Calculated properties

According to r2SCAN+SOC, HfZrNb3MoN6 (space group Amm2) has a mean density of states in a window of roughly ±0.4 eV centred on EF of 0.331 states/eV per atom.
At the TASK level, a Bi3AsS3(010) slab (space group P21/m) (10.3-Å-thick slab) shows a calculated lowest direct band-gap energy E_dir of 0.496 eV.